Calculated properties

formula, space group, case, theory, remark, result
wurtzite aluminum nitride, -, "(C_N–Li_Al) defect complex, charge -2, C3v symmetry, atom: the defect's Li, with 3 N and 1 C as neighbours", r2SCAN, -, single-atom spring constant k_max along the stiffest direction with all other atoms clamped 6.27 eV/Å²; intermediate principal value of the onsite force-constant tensor Φii (all other atoms clamped) 6.09 eV/Å²; self-force constant along the softest principal axis with the rest of the lattice frozen 4.20 eV/Å²
InGaZnO₄ (space group R3m) doped with 1.4×10²¹ cm⁻³ Ce on 11.1% of the In sites, -, "crystal with Ga and Zn in separate layers, periodic array of neutral dopants, at the undoped r2SCAN lattice, no spin-orbit coupling", TASK on r²SCAN geometries, "the same calculation in HSE06 missed its lab check; dopant states pin the Fermi level, so the carrier count is an estimate", calculated Δ(EC − EV) on doping for the host-like band edges 0.141 eV
beta-Ga2O3, C2/m, "Be on Ga's site next to a vacancy of O, on the Ga site with 6 O neighbours at a mean 2.00 Å and the O site with 3 Ga neighbours at a mean 1.87 Å, net spin 1 μB at charge 0 and 0 μB at charge -1, in a metastable form at charge 0", r2SCAN, one charge is never the lowest (negative U); the host also self-traps holes; such energies were too low in their lab check, vertical emission energy for radiative hole capture at charge state -1 0.42 eV; vertical photoionization energy for hole emission from charge state 0 2.78 eV
atomic F on the Rh(110) surface, -, "1.6 F atoms/nm², most stable site", rev-vdW-DF2, this method missed its lab check on pure metals, "adsorption energy of F referenced to gaseous HF minus ½ H₂, negative if exothermic -0.26 eV"
bare (100)-oriented TiN surface, -, "one impact of a neutral 25 eV F atom, incident along the normal, on a line that passes 1.08 Å from N at the top and 1.12 Å from Ti 0.2 Å below the top, slab at 0 K, at the moment of the greatest force on the projectile", r²SCAN+rVV10 on r²SCAN geometries, "not checked against measurements; one trajectory, not a mean", potential energy V (zero for the slab at rest with the projectile far away) 10.95 eV
Si-CH₃-capped amorphous SiO₂ with 4.1 groups per nm², -, "one impact of a neutral 15 eV Ar atom, incident along the normal, aimed at a point 0.1 Å from the highest Si atom, on a line that passes 1.28 Å from H 1.7 Å above the top and 1.40 Å from C 0.8 Å above the top, slab at 0 K", r²SCAN molecular dynamics, "one trajectory, not a mean; a learned potential made the glass", "max. Ar depth relative to the highest host atom (positive below, negative above) -1.09 Å; distance of closest approach between the projectile and any C atom 2.21 Å; distance of closest approach between the projectile and any H atom 1.93 Å; distance of closest approach between the projectile and any O atom 1.97 Å; distance of closest approach between the projectile and any Si atom 1.79 Å"
amorphous oxide of Ga and Zn in the atomic ratio 2:1, -, "O atom (bonded to 3 Ga at 1.86 to 1.91 Å), defect-free, quenched sample 3", HSE06 on r²SCAN geometries, such values missed their lab check; a learned potential made the glass, oxygen-17 quadrupolar coupling C_Q 5.37 MHz
"co-substituted orthorhombic Hf₀.₅Zr₀.₅O₂ (space group Pbcn, No. 60) with 3.12% Al occupancy of the cation sites and 1.56% H occupancy of the anion sites", -, "stress-free, one quasi-random Zr16Hf15AlO63H cell", r²SCAN+rVV10, -, "effective coordination number around O 2.9; d_mean(O), bond length 2.079 Å; effective coordination number around H 2.7; d_mean(H), bond length 2.208 Å"
bare GaN(101̄0) surface, -, "reaction N2H4(g) → N2H3* + H* (dissociative adsorption; N2H3 goes to the Ga atom and H to the N atom) at two top atoms that face each other across a trough (bare Ga and bare N), 1.32 nm² cell", r²SCAN+rVV10, not checked against measurements, binding energy before reaction (negative if bound) -2.18 eV; energy of the product relative to the separated reactants -2.64 eV
aluminum (Al), No. 225, "Ti-H pair (Ti on Al's site and interstitial H), 108-site supercell, 3.42 Å apart, sharing 2 host neighbours, H beside 4 Al", RPBE on rescaled r²SCAN geometries, not checked against measurements; may not be converged with the k-mesh, pair binding energy (positive when binding is favorable) 0.033 eV
zinc-blende AlP, F-43m, interstitial Mn, r²SCAN with HSE06 band edges, a lower state may be missing, most positive stable charge state 2 e; lowest stable net charge 0.00 e
clean Si₀.₅Ge₀.₅(001)-(2×1) at the in-plane lattice constant of Si (−2.0% strain), -, "reaction SiH3CH3(g) → SiH2CH3* + H* (dissociative adsorption; SiH2CH3 goes to the Ge atom and H to the Si atom) at the two atoms of one dimer (bare Si and bare Ge), 2.36 nm² cell", rev-vdW-DF2//r²SCAN+rVV10, r2SCAN+rVV10 missed its lab check on barriers; one random arrangement of the alloy, barrier height referenced to the adsorbed state 0.49 eV; ΔE‡ measured from the infinitely separated reactants -0.08 eV; reverse barrier 1.51 eV; overall energy barrier (largest rise from any state to a later one) 0.49 eV